| formula | space group | case | theory | formation energy [eV/atom] |
|---|---|---|---|---|
| K2MnPI | Ima2 | spins ferromagnetic | GGA-PBE | -0.6 |